Computed values

| Crystal | Space group | System | Method | Remark | Substitution energy [eV] |
|---|---|---|---|---|---|
| ordered Hf0.25Ti0.75Ge0.5Si1.5 | No. 5 | As at the Ge position (10-fold site), 1 of 6 replaced | GGA-PBEsol | - | -0.35 |
| Ag2O3 | Fdd2 | Bi substituting for Ag, 1 in 12 | r2SCAN+rVV10 | doubtful: it includes the strain energy of another functional's geometry | -2.56 |
| MgPb3S2Se2 | No. 160 | Bi at the Pb position (next to 6 S), 1 of 12 replaced | optB88-vdW | doubtful: it includes the strain energy of another functional's geometry | 1.32 |
| alpha-quartz GeO2 | - | Zn at the Ge position, 1 of 9 replaced | N12 | doubtful: it includes the strain energy of another functional's geometry | 5.68 |
| alpha-MgAgSb | - | Ge at the Sb position, 1 of 8 replaced | r²SCAN | - | 0.69 |
| La2W2O9 | P-1 | Y substituting for La (site 1 of 2), 1 in 4 | GGA-PBEsol | - | 0.66 |
| Sc6GeSe2S3 | C2/m | Hf substituting for Sc (site 2 of 2), 1 in 18 | r²SCAN | - | 1.44 |
| ordered NbWS2.5Se1.5 | No. 6 | Sb at the Se position (site 1 of 3), 1 of 6 replaced | HSE06+D3(BJ) | - | 2.05 |
| Mg2Sn2GeO8 | No. 12 | Ga at the Sn position, 1 of 4 replaced | r²SCAN | - | 1.19 |
| Co2Al2Si | No. 164 | Cd at the Al position, 1 of 12 replaced | mBEEF | doubtful: it includes the strain energy of another functional's geometry | 2.00 |
| fcc Pd | - | substitutional Ti atom, 1 of 27 replaced | r²SCAN | - | -3.55 |
| Sn4AsTe7 | No. 164 | Br at the Te position (site 4 of 4), 1 of 21 replaced | HSE06 | doubtful: it includes the strain energy of another functional's geometry | -0.80 |
| Mn2CoAl | F-43m | Pd substituting for Co, 1 in 8 | GGA-PBEsol | doubtful | 0.20 |
| SnGe11 | P-4m2 | P substituting for Ge (site 1 of 6), 1 in 44 | HSE06 | doubtful | 0.70 |
| D019 WCo3 | No. 194 | Ir at the W position, 1 of 6 replaced | r²SCAN | doubtful: it includes the strain energy of another functional's geometry | 0.31 |
| Rh2Zn | No. 139 | In at the Zn position, 1 of 9 replaced | PET-OMAD-S (machine-learned potential) | - | 0.28 |
| ordered Mg0.75Zn0.25Pt | No. 12 | Pb at the Mg position (next to 8 Pt and 4 Zn), 1 of 12 replaced | PET-MAD-S 1.6 (machine-learned potential) | - | 2.53 |
| Cd4S3Se | P-4m2 | In substituting for Cd (next to 2 S and 2 Se), 1 in 16 | GGA-PBEsol | - | 0.69 |
| BaAuSn | P63/mmc | Bi substituting for Sn, 1 in 8 | GGA-PBEsol | - | -0.36 |
| Mo2GaC MAX phase | P63/mmc | Au substituting for Mo, 1 in 16 | GGA-PBEsol | - | 1.99 |
| SrPtAu11 | No. 2 | Ni at the Au position (next to 11 Au, 1 Pt and 1 Sr), 1 of 22 replaced | GGA-PBEsol | - | 0.71 |
| Sc2Rh5CuB2 | No. 127 | Ga at the B position, 1 of 8 replaced | HSE06 | - | 1.29 |
| AgInSe2 | No. 166 | Co at the Ag position, 1 of 7 replaced | SCAN+rVV10 | doubtful: it includes the strain energy of another functional's geometry | 0.89 |
| Ga7P2As5 | No. 119 | Sb at the As position (site 3 of 3), 1 of 10 replaced | HSE06 | doubtful: it includes the strain energy of another functional's geometry | 0.75 |